{"formula": "Si: the Si(001) surface with 1 As, 2 Cl and 2 H added, structure b749a8", "xc": "PBEsol", "energy from the start [eV]": -3.25}